## zinc-blende GaAs (F-43m), As on Ga's site next to B on Ga's site, charge +1, Cs symmetry, local vibrational mode: the 3rd highest of 3
HSE06 at r2SCAN's lattice results
harmonic mode frequency ω (64-site supercell, Brillouin zone sampled at one point): 521 cm⁻¹

## Al2O3 on Al0.25Ga0.75N(0001), O atom (bonded to 2 Al at 1.76 to 1.79 Å and 1 Ga at 2.06 Å; 2.5 Å from the defect's centre; 1.1 Å into the amorphous Al2O3 from the interface at the Ga face (0001) of Al0.25Ga0.75N) at an O vacancy (charge +2; 3.0 Å into the amorphous Al2O3 from the interface at the Ga face (0001) of Al0.25Ga0.75N) in a stack
r2SCAN ΔSCF on HSE06 geometries results
remark: atoms' shifts narrowly missed their lab check; one small model of the interface; the glass has partly ordered
ΔEB(O 1s) relative to the same atom in the defect-free system: 1.54 eV

## substrate-free HfO₂ film 6 cation layers thick, cut parallel to the (111) plane of the monoclinic P21/c crystal, unpassivated, 1 Al on Hf sites plus 1 interstitial H per 49 Å² surface cell, dopants in the subsurface cation layer
one-shot HSE06 on r2SCAN+rVV10 orbitals and geometries results
remark: not checked against measurements
ΔE_sol(Al) (corundum + H₂O in, monoclinic HfO₂ out): 0.853 eV per Al

## adsorbate-free Ta(110) surface, ordered monolayer of the amine C12H27N (R-NH2 → RNH2*, R = dodecyl)
r2SCAN+rVV10 on rev-vdW-DF2 geometries results
remark: not checked against measurements; a small difference, which magnifies errors
energy change per molecule added on taking the packing density from 3.72 to 4.35 per nm² (negative if energy is released): -1.3 eV
energy change per molecule added on taking the packing density from 4.35 to 5.21 per nm² (negative if energy is released): -1.7 eV

## a 4-atom Mn cluster on bare CoSi2(111), ending in a Si-Co-Si trilayer, lowest form found, unreacted with the surface
RPBE results
remark: the same calculation in r2SCAN+rVV10 missed its lab check; the flat form isn't level
binding energy per atom relative to isolated adatoms (positive = bound): -0.46 eV
cluster binding energy per atom with respect to atoms in vacuum (> 0 if bound): 3.47 eV
E_2 + E_2 − EN (adsorbed clusters, N the total number of atoms): 0.80 eV

## an O vacancy with added F near the interface of Si4O5N2 on Si(001), 1.5 Å into the amorphous Si4O5N2 from interface 1
r²SCAN results
remark: one site in one model; the passivant doesn't stay bonded at the defect; not checked against measurements
E_bind (isolated F atom reference, EF = E_CBM(Si), > 0 if bound): 4.59 eV

## Ru(CH₃)Cl(CO)₃ on Al/Ru-terminated RuAl(110)
RPBE//rev-vdW-DF2 results
remark: the same calculation in rev-vdW-DF2 missed its lab check
formation energy w.r.t. Ru(s) + CH₄(g) + H₂O(g) + HCl(g) + H₂(g): 4.57 eV

## bare Cu(100), surface Cu atom (bonded to 8 Cu, and to N of the adsorbate; 0.1 Å above the adsorbate-free surface's top heavy atom) beside intact adsorbed NH3, coverage 0.99 per nm²
RPBE ΔSCF on r2SCAN+rVV10 geometries results
EB(Cu 2p3/2) (EF = 0, calibrated to one experimental line): 932.42 eV
Cu 2p3/2 core-level shift with respect to the substrate line: -0.39 eV

## β-silicon nitride, Ge–Ge defect pair (Ge_Si–Ge_Si), total magnetization (μB): 0 for q = 0, 1 for q = -1
HSE results
remark: one charge is never the lowest (negative U); the pair isn't bound at some charges; from an extrapolated curve; such barriers missed their lab check, and real ones can be far lower
Eb,n (classical, CC diagram, q = 0 before capture): 0.27 eV
nonradiative electron capture barrier in the Marcus approximation, charge state 0 before capture: 0.28 eV

## gaseous CoH(CO), name: carbonylhydridocobalt
G0W0@ωB97X-D3(BJ)//ωB97X-D3(BJ) results
remark: not checked against measurements
binding energy of occupied level 7 counted down from the HOMO, degenerate levels counted once: 11.2 eV
binding energy of occupied level 8 counted down from the HOMO, degenerate levels counted once: 16.5 eV
binding energy of occupied level 9 counted down from the HOMO, degenerate levels counted once: 16.5 eV
binding energy of occupied level 10 counted down from the HOMO, degenerate levels counted once: 16.9 eV
binding energy of occupied level 11 counted down from the HOMO, degenerate levels counted once: 19.9 eV
binding energy of occupied level 12 counted down from the HOMO, degenerate levels counted once: 35.8 eV

## amorphous SiOCN with 11% H (modelled as Si40O40N18C10H14), reaction Si-C + HCl → Si-Cl + H-C of one molecule with one Si-C bond, at one 1.98 Å bond picked for a low product, with the attacked Si bonded to 2 O, 1 N and 1 C, and the leaving C to 2 H and 2 Si at angles of 97°, 109° and 140° to the bond
r2SCAN+rVV10 results
remark: this method missed its lab check on reaction energies; the glass is a bond-switching model
reaction free energy (25 °C, 1 bar of each gas): -2.19 eV
reaction free energy (400 °C, 1 bar of each gas): -1.64 eV
reaction free energy (900 °C, 1 bar of each gas): -0.93 eV

## 4H-silicon carbide (P6₃mc), Cl–N defect pair (Cl_C–N_C), 4H polytype, charge -1, spin 1/2, on the hexagonal site of C and the hexagonal site of C, about C1 symmetry, nucleus: Cl with 2 Si at 2.14 to 2.43 Å, part of the defect, 2.43 Å from the atom with the most spin
r2SCAN on HSE06 geometries results
³⁵Cl quadrupole coupling constant: -22.4 MHz
site spin magnetisation (Voronoi-cell integration): 0.019 electrons

## H-saturated Si(100)-2×1 (two H per dimer, one on each Si), band of the C-C stretch of CH2 bonded to C and Si (mixed with the rock of CH3 bonded to C; C-C stretch of CH3 bonded to C; one mode per cell) at the reacting site after the step Si-H* + Si(nPr)(OMe)3 → Si-Si(nPr)(OMe)2* + MeOH, slab model with a cell area of 1.2 nm²
GGA-PBEsol results
remark: the product may have lower forms
average length of the bonds undergoing the stretching vibration: 1.526 angstrom

## CuAu-I ordered InGaAs2 (P-4m2), Rh on Ga's site, net spin 1 μB at charge +1 and 2 μB at charge 0
HSE results
remark: the spin is unsure; such energies were too low in their lab check
vertical emission energy for recombination of a conduction band electron with the defect in charge state +1: 0.25 eV
vertical photoionization energy for electron emission from charge state 0: 0.53 eV
photon energy of vertical emission on hole capture at charge 0, if radiative: 0.10 eV
vertical absorption energy for exciting a valence band electron to the defect at charge +1: 0.38 eV

## α-cristobalite SiO2(101) with 4.9 single silanols per nm², C atom (in C4H12NO3Si; bonded to 2 H, N and C) of the adsorbed product of the step O-SiH2(NEt2)* + O3 → O-SiH2(NEtCHMe-OOOH)* (earlier: SiH2(NEt2)2 binds at O-H and loses NEt2 as HNEt2), coverage 0.61 per nm²
HSE06 ΔSCF on r2SCAN+rVV10 geometries results
remark: its lab check passed, but had no case like this; the product may have lower forms
C 1s BE (vs. E_vac of the adsorbate-free surface, one-point calibration to experiment): 291.43 eV

## step 1,3-cyclohexadiene* → cyclo[CH₂CHCHCHCHCH]* + H* on Ru(0001) bearing a precoverage of 2.0 CH₂CHCHCH₂ per nm², 1.02 nm² cell, chd: 1,3-cyclohexadiene
optB88-vdW//rev-vdW-DF2 results
remark: the same calculation in rev-vdW-DF2 missed its lab check on clean surfaces' barriers; the barrier may be too high, as the path starts above the reactants' lowest state
ETS − EIS, with the adsorbed reactant as initial state: 0.40 eV
TS energy shift, covered minus clean surface, gas-referenced: 0.67 eV

## amorphous InZnO_x (In/Zn = 2/1), O atom (bonded to 2 In; to 2 In and 1 Zn without the defect; 1.55 Å from the defect) at an O vacancy holding two H (charge +2; as one H on metal and a hydroxyl; the missing O was bonded to 2 In and 2 Zn; nearest metals Zn at 2.2 Å, In at 2.2 Å, Zn at 2.3 Å, In at 2.6 Å and In at 2.9 Å)
LAK on r2SCAN geometries results
remark: such values missed their lab check; a learned potential made the glass; includes a lasting rearrangement of the glass
¹⁷O quadrupolar coupling constant C_Q: 4.13 MHz

## cubic diamond (carbon), substitutional Pt impurity (Pt_C), most stable geometry for each charge state
DD-r2SCAN results
lowest eigenvalue of the elastic dipole tensor in charge state +1, with the Fermi level at the VBM (positive for lattice expansion): 36.1 eV
elastic dipole P_mid (intermediate eigenvalue, positive for outward expansion of the crystal), charge +1, EF = VBM: 36.1 eV
most positive principal value of the elastic dipole tensor for charge state +1, Fermi level pinned at the VBM (positive for an expansive defect): 49.6 eV

## GaP (F-43m) with Ge on 3.12% of the P sites (7.7×10²⁰ cm⁻³), periodic array of neutral dopants, at the undoped r2SCAN lattice, no spin-orbit coupling
TASK on r2SCAN geometries results
remark: not checked against measurements
EV − EF: 0.198 eV
Fermi level position below the conduction band minimum: 2.401 eV

## adsorbed cyclo-CCCCHCHCH on the (100) surface of rhodium
rev-vdW-DF2 results
net atoms-in-molecules (AIM) charge of the adsorbate: -0.45 e
work function change upon adsorption at one adsorbate per 1.16 nm²: -0.49 eV
ω_max of the adsorbate (harmonic): 3092 cm⁻¹

## sublimation Zr2(C12H22N2Si2)2(NMe2)4(s) → Zr2(C12H22N2Si2)2(NMe2)4(g), molecular crystal in the C2/c structure, primitive cell of 2 formula units
r2SCAN+rVV10//rev-vdW-DF2 results
remark: the same calculation in rev-vdW-DF2 missed its lab check on differences between like compounds
static sublimation energy without vibrational contributions: 209.1 kJ/mol
enthalpy of sublimation at 298 K, estimated as the static sublimation energy minus 2RT: 204.1 kJ/mol

## wurtzite zinc oxide, Ru substitutional on Zn (Ru_Zn), total magnetization (μB): 1 for q = +3, 0 for q = +2
r²SCAN results
remark: one charge would lose its carrier to a band; this method missed its lab check
charge-state transition level (+3/+2) referenced to the VBM: -0.31 eV
charge-state transition level (+3/+2) under the CBM: 1.57 eV

## hydrolytic ring opening of the silicon nitride model cluster Si(NH₂)₂NH(SiH₂NH)₃ at the Si–N bond of Si(NH₂)₂-NH with H₃PO₄ assistance in aqueous solution, explicit solvation by 3 further H2O, 1 mol dm⁻³ etchant, by an associative mechanism
PBE0-D3(BJ)/SMD//B3LYP-D4 results
remark: this method missed its lab check; probably overstates the barrier, as another protonated group would leave first; another path, with a much lower barrier, may be taken instead; ωB97M-V's Si-N barriers are far below those from measured etch rates
Gibbs energy of activation at 25 °C taken as the largest increase from the reactants or any preceding minimum: 61.1 kJ/mol
log10 of the pseudo-first-order Eyring rate constant per bond in s⁻¹ at 25 °C and 1 mol/L etchant: 2.1

## hydroxylated α-Al₂O₃(0001) surface with 15.3 bridging OH groups per nm², band of the O-H stretch of OH bonded to two Al (the lower in wavenumber of 2 such; 2 modes per cell) at the reacting site before the step O-H* + HfBr4 → O-HfBr3* + HBr, slab model with a cell area of 1.4 nm²
GGA-PBEsol results
remark: not checked against measurements
integrated IR absorption intensity per cell, polarised along the surface normal: 14 km/mol

## amorphous InGaZnO4 (cooled at 3 K/ps), O atom (neighbours Zn at 1.99 Å (which has 4 O), In at 2.04 Å (4 O), In at 2.10 Å (5 O); 2.31 Å from the defect) at an O vacancy (charge +2; the missing O was bonded to 2 In, 1 Ga and 1 Zn; nearest metals In at 2.3 Å, Zn at 2.4 Å, In at 2.4 Å, Ga at 2.7 Å and Zn at 3.2 Å), 1 eV broadening, energy scale calibrated to ZnO's measured peak
r2SCAN with half a core hole results
remark: such values missed their lab check; a learned potential made the glass
rising-edge energy at 0.25 Mb in the O K-edge absorption spectrum: 530.35 eV
O K-edge XAS centroid (528–548 eV): 538.10 eV
photon energy of the 1st of 4 absorption maxima at the oxygen K edge: 532.8 eV
energy position of oxygen K-edge XANES peak 2 of 4: 535.2 eV
energy of the 3rd of 4 peaks in the O K-edge XAS spectrum: 537.9 eV
energy position of peak 4 of 4 in the O K-edge X-ray absorption near-edge structure: 542.6 eV

## an extra Y atom in amorphous Ru50Ti50, relaxed from the largest voids, mean over sites
r²SCAN results
remark: a learned potential made the glass
QTAIM charge of Y at the equilibrium position: 1.48 e
volume enclosed by the zero-flux surfaces around Y at its equilibrium site: 14.3 Å³
magnetic moment of Y at rest (not at a saddle point): 0 μB
shortest Y–X distance (X = any atom), relaxed geometry: 2.76 angstrom

## bare GaN(10-10), ordered monolayer of the phosphonic acid C7H9O3P (R-PO(OH)2 → RPO3H* + H*, R = benzyl, H* on a surface anion), 4.06 molecules per nm², 2 per cell
r2SCAN+rVV10 on rev-vdW-DF2 geometries results
remark: this kind of calculation missed its lab check; such changes were mostly too negative; protons moved, so the layer isn't quite the equation's product
work function shift relative to the uncoated surface, from the vacuum potential step in the absence of band bending: 0.73 eV

## gas-phase dissociative electron attachment e⁻ + VCl3(OtBu) → VCl3 + OtBu⁻
PBE0-D3(BJ)//ωB97X-D3(BJ) results
remark: not checked against measurements
thermochemical threshold at 0 K: 1.66 eV

## diamond-cubic germanium (Fd-3m), C–P defect pair (C_Ge–P_Ge), total magnetization (μB): 0 for q = +1, 1 for q = 0
DD-r2SCAN results
remark: a lower electronic state was found; the pair isn't bound at some charges; one vibration describes it poorly; such barriers missed their lab check, and real ones can be far lower
classical h⁺ capture barrier (CCD curve crossing, q_initial = 0): 0.19 eV

## gas-phase conversion of NbF₅ to Nb(CH₃S)F₄ via protonolysis by CH₃SH with release of HF
CCSD(T)//ωB97X-D3(BJ) results
remark: the same calculation in ωB97M-V missed its lab check on transition metals' reaction enthalpies
enthalpy of reaction at 298 K: 47.6 kJ/mol

## magnesium aluminate (MgAl₂O₄) (Fd-3m), spinel lattice, [-1-12] shear in the (111) plane, with all other stresses relaxed
r²SCAN results
remark: not checked against measurements; approximate; only a few wavevectors were tested
ideal strength (true stress, limited by elastic instability): 18.9 GPa
critical engineering shear strain γc for the first lattice instability: 22.5 %

## ScAl (Pm-3m), vacancy-assisted Ni migration, substitutional on the Sc site, paired with V_Sc
r²SCAN results
QTAIM charge of Ni in the ground-state configuration: -1.89 e
Ni magnetic moment in the lowest-energy configuration: 0 μB
relaxation volume Ω_rel of the lowest-energy state: -21.9 Å³
d_min(Ni-Al) in the lowest-energy configuration: 2.54 angstrom